Computed values

With RPBE, we obtain for ZrO2 (zirconium dioxide) (No. 29) (polar orthorhombic structure with a > c > b, (001) plane sheared in the [100] direction, all other stresses relaxed to zero) (remark: not checked against measurements; the functionals may not fail in the same way) a shear strain (engineering) at peak stress of 3.0 %. Calculations on Ag (silver) (No. 225) (under (110)[001] shear, all other stress components relaxed) with r²SCAN (remark: not checked against measurements; in r2SCAN an instability sets in before the peak) yield a shear strain (engineering) at peak stress of 23 %. Calculations on RhAl (Pm-3m) (in shear on (110) along [001], other stresses relaxed) with GGA-PBEsol (remark: not checked against measurements; in r2SCAN an instability sets in before the peak) yield a shear strain (engineering) at peak stress of 28 %. With RPBE, we obtain for Sn4Ni3 (No. 12) (Ni3Sn4-type structure, axes b < c < a, β = 105°, in shear on (010) along [001], other stresses relaxed) (remark: not checked against measurements) a shear strain (engineering) at peak stress of 21 %.